First-principles data

compound, theory, remark, zero-point energy correction to the forward activation energy [eV]
the reaction Ru(CO)5* → Ru(CO)4* + CO* on Ru(0001), rev-vdW-DF2, it probably has a faster way to split, -0.01